Crystal & Symmetry & Theory & net spin moment [μB/atom] \\
\hline
MoFeSr$_2$S$_6$ & #225 & PBEsol & 0.31 \\